When As2 Nb1 Ni9 in P4/mmm, no. 123 is calculated with r2SCAN, the plasma energy is 2.54 eV, the √⟨v_F²⟩ is 2.60 ×10⁵ m/s, the product of resistivity and mean free path is 21.8 ×10⁻¹⁶ Ω m², the smallest intraband plasma frequency is 2.04 eV, the ħω_p (max) is 2.76 eV and the resistivity scaling figure of merit ρλ for the best axis is 18.8 ×10⁻¹⁶ Ω m².

We ran r2SCAN on Rh2 Sc1 Zn1 in P4/mmm, no. 123 and found that its plasma energy is 5.08 eV, its √⟨v_F²⟩ is 6.65 ×10⁵ m/s, its product of resistivity and mean free path is 13.2 ×10⁻¹⁶ Ω m², its smallest intraband plasma frequency is 4.75 eV, its ħω_p (max) is 5.69 eV and its resistivity scaling figure of merit ρλ for the best axis is 10.6 ×10⁻¹⁶ Ω m².

We ran r2SCAN on Sr2RhIr in Amm2 and found that its plasma energy is 3.24 eV, its √⟨v_F²⟩ is 4.83 ×10⁵ m/s, its product of resistivity and mean free path is 23.1 ×10⁻¹⁶ Ω m², its smallest intraband plasma frequency is 2.62 eV, its ħω_p (max) is 3.99 eV and its resistivity scaling figure of merit ρλ for the best axis is 15.2 ×10⁻¹⁶ Ω m².

When Cu1 Pt3 Si4 Zr2 in P$\bar{4}$m2, no. 115 is calculated with r2SCAN, the plasma energy is 3.24 eV, the √⟨v_F²⟩ is 4.63 ×10⁵ m/s, the product of resistivity and mean free path is 23.0 ×10⁻¹⁶ Ω m², the smallest intraband plasma frequency is 1.94 eV, the ħω_p (max) is 3.72 eV and the resistivity scaling figure of merit ρλ for the best axis is 17.9 ×10⁻¹⁶ Ω m².